Calculated properties

- Rb3MnO4 (I-42m), at 1 GPa: HSE06 largest local magnetic moment (spin contribution) 1.790 μ_B
- C<sub>2</sub>H<sub>6</sub>Cl<sub>2</sub>SO (P2<sub>1</sub>, no. 4), at 6 GPa: r²SCAN+D3(BJ) average volume per atom 9.8 Å3/atom
- CuZrP<sub>2</sub> (P4/nmm, no. 129): LDA incompressibility 159 GPa
- Ba2ZnSeO6 (Fm-3m), +2.4% uniaxial strain along [001]: r2SCAN density ρ 6.693 g cm⁻³, mean nearest-neighbor separation 2.059 angstrom, maximum distance from O to its first-shell neighbors 1.846 angstrom, average Poisson strain -0.873 %
- Sr2CoGe (R3m), +2% uniaxial strain along [0001], other dimensions held: HSE06 calculated electronic band gap 0.00 eV
- Sr<sub>2</sub>MgCl<sub>6</sub> (C2/m, no. 12): HSE06 energy at which optical absorption first reaches 10 per micrometre 7.025 eV, reflectance at 589 nm 7.555 %, real part of the complex refractive index at 589 nm 1.758, k at 589 nm 0.000, real part of the complex refractive index at 193 nm 2.144, k at 193 nm 0.044
- C<sub>2</sub>H<sub>7</sub>N<sub>3</sub>O<sub>2</sub> (P-1, no. 2): HSE06+D3(BJ) calculated electronic band gap 5.23 eV
- Pb<sub>2</sub>CaNP (P4/mmm, no. 123): PET-OMat-S (machine-learned potential) elastic stiffness coefficient c<sub>44</sub> 20.72 GPa, ν (Hill average) 0.348, polycrystalline P-wave velocity 3.472 km/s, polycrystalline transverse sound velocity 1.677 km/s, Debye temperature derived from elastic moduli 195.6 K